Within r2SCAN, Al2InScN4 (No. 123) (remark: doubtful) is found to have a reciprocal of the direction-averaged inverse hole effective mass of 0.485 m_e.
β-bismuth(I) iodide (No. 12) ((100)-plane biaxial strain: +1.2%) was studied in PBE+D3(BJ), where its reciprocal of the direction-averaged inverse hole effective mass equals 0.260 m_e, its energy difference ΔE with respect to the unstrained lattice equals 1.080 meV per atom and its average in-plane stress (tensile positive) equals 0.374 GPa.
W4SeS7 (No. 8) ((100)-plane biaxial strain: -2%) was studied in r²SCAN+D3(BJ), where its reciprocal of the direction-averaged inverse hole effective mass equals 0.761 m_e, its energy difference ΔE with respect to the unstrained lattice equals 15.09 meV per atom and its average in-plane stress (tensile positive) equals -6.623 GPa.
HfZrO4 (Pmmn) was studied in PBE (remark: doubtful), where its reciprocal of the direction-averaged inverse hole effective mass equals 1.250 m_e.
Within PBEsol, divanadium pentoxide (No. 12) (remark: doubtful) is found to have a reciprocal of the direction-averaged inverse hole effective mass of 2.102 m_e.
arsenopyrite iron arsenide sulfide ((100) biaxial strain, ε_∥ = +2%, ε_⊥ = 0) was studied in PBEsol, where its reciprocal of the direction-averaged inverse hole effective mass equals 1.670 m_e and its average in-plane stress (tensile positive) equals 8.105 GPa.
TiLaNO2 (No. 51) (at a pressure of 5 GPa) was studied in r2SCAN, where its reciprocal of the direction-averaged inverse hole effective mass equals 0.490 m_e.
Within PBE, CdInAlO4 (R3m) (+1% uniaxial strain along [0001]) (remark: doubtful: the differences between the cells may be largely numerical noise or rounding) is found to have a reciprocal of the direction-averaged inverse hole effective mass of 2.823 m_e.
Within RPBE, GaScO3 (R3m) (on the lattice of GaAlO3) is found to have a reciprocal of the direction-averaged inverse hole effective mass of 1.176 m_e.
Within vdW-DF-cx, SnGe2SiO8 (No. 35) is found to have a reciprocal of the direction-averaged inverse hole effective mass of 1.431 m_e.
Within r2SCAN, NbLi3S4 (No. 215) is found to have a reciprocal of the direction-averaged inverse hole effective mass of 2.072 m_e.
Pt2SnS6 (No. 162) ((0001)-plane biaxial strain: -1%) was studied in PBE+D3(BJ), where its reciprocal of the direction-averaged inverse hole effective mass equals 0.795 m_e, its energy difference ΔE with respect to the unstrained lattice equals 2.365 meV per atom and its average in-plane stress (tensile positive) equals -1.852 GPa.
Within PBE+rVV10L, HfSi5C6 (P3m1) is found to have a reciprocal of the direction-averaged inverse hole effective mass of 0.807 m_e.
MgCd6SeTe6 (No. 8) was studied in r2SCAN, where its reciprocal of the direction-averaged inverse hole effective mass equals 0.249 m_e.
Within PBE, Pb2ZrTiO6 (Pmm2) (remark: doubtful) is found to have a reciprocal of the direction-averaged inverse hole effective mass of 0.545 m_e.
tetragonal bismuth(III) oxyiodide (No. 129) was studied in WC, where its reciprocal of the direction-averaged inverse hole effective mass equals 0.603 m_e.